Computed values

Tl3AcU2Te6 (C2/m) by r2SCAN+rVV10 -> nearest neighbours (U–Te) 3.17 Å, nearest neighbours (Ac–Te) 3.30 Å, nearest neighbours (Tl–Te) 3.40 Å